When Ti2CrIr [Fm-3m] is calculated with PBEsol, the lattice constant a is 6.058 Å, the density is 10.16 g/cm³, the mean distance to the nearest neighbour is 2.623 Å and the mean distance from Cr to its 8 nearest neighbours is 2.623 Å.
We ran HSE06 on the (100) surface of La3Co2Si2N3 [I4/mmm] (5.7 Å film) (remark: doubtful: it includes the strain energy of another functional's geometry) and found that its surface energy is 1.87 J/m2.
When a substitutional Ga impurity at the Cu site (site 2 of 2) in SrCaCu$_2$F$_8$ [I$\bar{4}$, #82] (1 in 8) is calculated with DD-r2SCANH (remark: doubtful), the calculated widest gap near the Fermi level is 4.649 eV.
We ran r2SCAN on the Ba$_3$Se$_2$Po (11$\bar{2}$0) surface [P$\bar{3}$m1, #164] (9.5 Å film) and found that its surface energy is 0.57 J/m2.
We ran HSE06 on the La$_4$PdNi (101) surface [P4/mcc, #124] (9.5 Å film) and found that its density of states within about 0.2 eV of the Fermi level is 0.925 states/eV per atom.
When a (110) film of TiCo2Si (about 8 Å thick) is calculated with SOGGA, the work function is 4.37 eV.
We ran WC on Rh substituting for Ti (11-fold site) in Ti [P6/mmm] (1 in 36) and found that its density of states within about 0.4 eV of the Fermi level is 1.240 states/eV per atom.
When Sn substituting for Bi in NaBi2 [Fd-3m] (1 in 16) is calculated with SevenNet-l3i5 (machine-learned potential), the substitution energy is -0.01 eV.
We ran rVV10 on NbSn$_2$S$_4$Se$_2$ [C2/m, #12] and found that its formation energy is -0.58 eV/atom.
We ran PBEsol on MgLaInSiO$_6$ [I$\bar{4}$, #82] and found that its highest zone-centre vibration of the computed cell is 758.4 cm⁻¹.
When Bi substituting for Ti (site 3 of 3) in Ti3SiO8 [Pm] (1 in 6) is calculated with r2SCAN50, the calculated gap between filled and empty levels is 4.015 eV, the net spin moment of the cell is 1 μB and the largest spin moment on one atom is 0.200 μB.
When Zr$_2$Mo$_3$WO$_{16}$ [P1, #1] is calculated with r2SCAN, the volume is 13.1 Å³/atom.
When a two-dimensional (2D) nanosheet of zirconium disulfide (ZrS$_2$) [R$\bar{3}$m, #166] (2 layers) is calculated with HSE06+D3, the calculated smallest direct gap is 2.593 eV and the hole mass (harmonic mean over directions) is 0.274 m_e.
We ran PBEsol on the Ti$_2$V$_3$C$_4$ (001) surface [C2/m, #12] (6.3 Å film) and found that its density of states within about 0.2 eV of the Fermi level is 0.755 states/eV per atom.
When a sheet of W4MoS6Te4 [Cm] (2 layers) is calculated with r2SCAN+D3(BJ), the mean electron effective mass is 0.62 m_e.
We ran BEEF-vdW on a (100)-oriented slab of Fe$_2$Pt$_2$Ni$_5$ (about 12 Å thick (on the ordered crystal's own axes), with Pd for the outermost Ni) and found that its net magnetic moment is 0.97 μB/atom.